DFT results

At the HISS level, F_O in a-InGaZnO$_4$ (cooling rate 3 K/ps) (O site, original bond lengths Ga–O 1.85 Å, Zn–O 1.97 and 2.14 Å, In–O 2.21 Å) (remark: a learned potential made the glass; not checked against measurements; one site in one model) shows a Fermi level, counted upwards from the conduction band minimum, at which the ion takes two electrons and parts into a neutral O vacancy and a distant ion (charge +1) of 0.55 eV.
According to DD-PBE0, F on O's site in amorphous In-Ga-Zn oxide (In:Ga:Zn = 1:1:4) (at an O site originally bonded to Ga at 1.85 Å, Ga at 1.85 Å, Zn at 1.92 Å) (remark: a learned potential made the glass; not checked against measurements; one site in one model) has a Fermi level, counted upwards from the conduction band minimum, at which the ion takes two electrons and parts into a neutral O vacancy and a distant ion (charge +1) of 0.31 eV.